First-principles data

formula; space group; case; functional; mean atomic volume [Å^3/atom]
FeCoO2; P3m1; -0.75% uniaxial strain along [0001]; PBEsol; 9.3